- mercury(II) telluride (HgTe), (110)-oriented film, approx. thickness 14 Å, Se instead of the outermost Te: PBE ionisation energy 5.1 eV
- aluminum(III) oxide (Al2O3) (space group Pnnm), (010) slab, 19.4 Å slab: PBEsol ionisation energy 7.4 eV